{"compound": "NaInGeO4", "space_group": "Pnma", "system": "carriers: electrons", "method": "hybrid DFT (HSE06)", "least vertical distance from the electrons' band to the next, near its edge, in HSE06 [eV]": 1.82, "least vertical distance from the electrons' band to the next, near its edge, in HSE06, up to 5 eV [eV]": 1.82}